Simulation summary

According to scalar-relativistic ωB97M-V, the B + B system (two neutral atoms in free space) (lowest-energy state found, classical scattering from the repulsive branch, as a function of c.m. collision energy) (remark: not checked against measurements) has a momentum-transfer cross section (at 100 eV) of 0.961 Å², a momentum-transfer cross section (at 300 eV) of 0.403 Å², a momentum-transfer cross section (at 1000 eV) of 0.136 Å² and a momentum-transfer cross section (at 3000 eV) of 0.0385 Å².
According to scalar-relativistic r2SCAN, a free pair of neutral zinc and zirconium atoms (lowest-energy state found, classical scattering from the repulsive branch, as a function of c.m. collision energy) (remark: not checked against measurements) has a momentum-transfer cross section (at 100 eV) of 4.09 Å², a momentum-transfer cross section (at 300 eV) of 2.51 Å², a momentum-transfer cross section (at 1000 eV) of 1.40 Å² and a momentum-transfer cross section (at 3000 eV) of 0.747 Å².